Calculations on a C atom (in C6H5S; bonded to H and 2 C, and to 2 Mo of the surface) of reacted PhSH (split into C6H5S (on Mo) and H (on Mo)) on bare Mo(110) surface (surface coverage 0.89 nm⁻²) with r2SCAN ΔSCF on r2SCAN+rVV10 geometries (remark: not checked against measurements; other products may be lower) yield a core-level C 1s binding-energy shift (relative to C bonded to H and 2 C in gaseous PhSH, 1.39 and 1.39 Å from its heavy neighbours, after adding the adsorbate-free surface's work function) of -0.94 eV, an initial-state part of the C 1s shift (relative to C bonded to H and 2 C in gaseous PhSH, 1.39 and 1.39 Å from its heavy neighbours, after adding the adsorbate-free surface's work function) of 1.87 eV and a final-state (screening) part of the C 1s shift (relative to C bonded to H and 2 C in gaseous PhSH, 1.39 and 1.39 Å from its heavy neighbours, after adding the adsorbate-free surface's work function) of -2.81 eV.

Calculations on one NH3 molecule in amorphous SiO<sub>2</sub> with one OH group per six Si atoms (Si<sub>36</sub>O<sub>75</sub>H<sub>6</sub> model) (at the saddle point of the hop through one cell's limiting aperture, a ring window of 10 Si and 10 O atoms, centered 2.21 Å from the closest atom of the undeformed glass, nearest contact H–O 2.02 Å) with r2SCAN+rVV10 (remark: the glass is a bond-switching model; a lower path may be missing) yield a harmonic wavenumber of the guest with the glass held still (highest mode) of 3600 cm-1, a harmonic wavenumber of the guest with the glass held still (2nd highest mode) of 3570 cm-1, a harmonic wavenumber of the guest with the glass held still (3rd highest mode) of 3480 cm-1, a harmonic wavenumber of the guest with the glass held still (4th highest mode) of 1690 cm-1, a harmonic wavenumber of the guest with the glass held still (5th highest mode) of 1650 cm-1 and a harmonic wavenumber of the guest with the glass held still (6th highest mode) of 1170 cm-1.

Calculations on the N<sub>O</sub>-Hf<sub>Al</sub> associate in alpha-alumina (charge state 0, C1 symmetry) with HSE06 at r2SCAN's lattice (remark: the structure may be metastable in r2SCAN) yield a mean distance from N to 2 Al neighbours (for the defect's N) of 1.851 Å.

With scalar-relativistic LDA, we obtain for a neutral F atom interacting with a neutral Mg atom in vacuum (head-on approach along the lowest potential curve found, at the stated c.m. energy) (remark: not checked against measurements) a distance of closest approach (at 1 eV) of 1.264 Å, a distance of closest approach (at 3 eV) of 1.222 Å, a distance of closest approach (at 10 eV) of 1.121 Å, a distance of closest approach (at 30 eV) of 0.968 Å, a distance of closest approach (at 100 eV) of 0.710 Å and a distance of closest approach (at 300 eV) of 0.4897 Å.

With ωB97M-V//ωB97X-D3(BJ), we obtain for gaseous Cu(NH2) (name: amidocopper) a Cu 4s share of the extra electron's orbital in the relaxed anion of 65 %, a N 2p share of the extra electron's orbital in the relaxed anion of 11 %, a Cu 3d share of the extra electron's orbital in the relaxed anion of 5 %, a share of the extra electron's orbital in the relaxed anion that lies outside the free atoms' occupied shells of 17 % and a root-mean-square radius of the extra electron's orbital in the relaxed anion of 2.5 Å.

Calculations on aminated m-HfO<sub>2</sub>(001) (3.8 μ-NH<sub>2</sub>/nm², 3.8 μ-OH/nm²) + 1.9 adsorbed HF/nm² (1.05 nm² surface cell) with r2SCAN+rVV10 (remark: a rebuilt layer, which a real surface needn't reach; from a provisional projection; the starting surface has a lower form) yield a mean F-Hf ICOHP (added F bonded to 2 Hf) of -3.70 eV and a mean F-Hf bond order ICOBI (added F bonded to 2 Hf) of 0.37.

With r2SCAN+rVV10//rev-vdW-DF2, we obtain for the reaction SiH2F2* → SiH2F* + F* on Ir(211) (remark: the same calculation in rev-vdW-DF2 missed its lab check; it probably has a faster way to split) an activation barrier from the adsorbed reactant of 0.55 eV and an energy of the transition state relative to the gas-phase reactant of 0.10 eV.

Calculations on Pt<sub>2</sub>Sn<sub>3</sub> (No. 194) (cell and coordinates from the r²SCAN meta-GGA) with r2SCAN + Boltzmann transport with a constant relaxation time (remark: this method missed its lab check on Hall coefficients for a constant mean free path; so anisotropic that a polycrystal's value can lie far from the mean) yield an ordinary weak-field Hall coefficient at 295 K (negative if electron-like) (field along a) of 2.27 ×10⁻¹⁰ m³/C, an ordinary weak-field Hall coefficient at 295 K (negative if electron-like) (field along c) of 1.56 ×10⁻¹⁰ m³/C and an ordinary weak-field Hall coefficient at 295 K (negative if electron-like) (averaged over directions) of 2.03 ×10⁻¹⁰ m³/C.

With detailed balance with unit sticking on rev-vdW-DF2, we obtain for SiCl<sub>3</sub>F on the Ni/Si-terminated (111) surface of NiSi (remark: this method missed its lab check on binding energies) a log10 of the desorption rate constant in s⁻¹ (200 °C) of 12.5, a log10 of the desorption rate constant in s⁻¹ (300 °C) of 13.0 and a log10 of the desorption rate constant in s⁻¹ (400 °C) of 13.4.

Calculations on cyclo-CH<sub>2</sub>CH<sub>2</sub>CH<sub>2</sub>CH<sub>2</sub>CH<sub>2</sub>_ads at the Ru(10-15) surface with r2SCAN+rVV10//rev-vdW-DF2 (remark: the same calculation in rev-vdW-DF2 missed its lab check on binding energies) yield a harmonic free energy of adsorption at 10 Pa (200 °C) of 0.16 eV, a harmonic free energy of adsorption at 10 Pa (300 °C) of 0.41 eV and a harmonic free energy of adsorption at 10 Pa (400 °C) of 0.66 eV.

With PBEsol, we obtain for the band of the bend of OH bonded to Hf (2 modes per cell) at the reacting site after the step Hf-O-H* + SiH3(NiPr2) → Hf-O-SiH3* + HNiPr2 (earlier: HfCl4 binds at O-H and loses Cl as HCl, then H2O replaces the grafted group's Cl with OH, releasing HCl (three times)) on Q³ α-cristobalite SiO<sub>2</sub>(101) surface (4.9 SiOH nm⁻²) (cell area 1.6 nm²) (remark: not checked against measurements; the product may have lower forms; less sure, as it couples to atoms that were held; rough, from few k-points) an infrared intensity (per cell, summed over both in-plane directions) of 610 km/mol.

With unimolecular rate theory on CCSD(T)//PBE0-D3(BJ), we obtain for gaseous BHBr2 (10 Pa in 100 Pa of N2) (remark: the same calculation in ωB97M-V missed its lab check on main-group rates) a log10 of the total one-step unimolecular decomposition rate in s⁻¹ (100 °C) of -33.8, a log10 of the total one-step unimolecular decomposition rate in s⁻¹ (200 °C) of -24.2, a log10 of the total one-step unimolecular decomposition rate in s⁻¹ (300 °C) of -18.0 and a log10 of the total one-step unimolecular decomposition rate in s⁻¹ (400 °C) of -13.7.